Computed values

Formula	Space group	System	Method	Lowest optical phonon at the zone centre (negative if imaginary) [cm⁻¹]
ordered YIn₀.₅Ga₀.₅O₃	R3	-	DFT (PBEsol)	134.9
B₃InN₂As₂	P3m1	-	PET-OMAD-S (machine-learned potential)	-36.71
PdCo₄	Cmcm	-	MEAM (force field)	127.3
ordered In₀.₅Ga₀.₅As₀.₅Sb₀.₅	R3m	+2.4% isotropic strain within the (0001) plane	MACE-MPA-0 (machine-learned potential)	46.88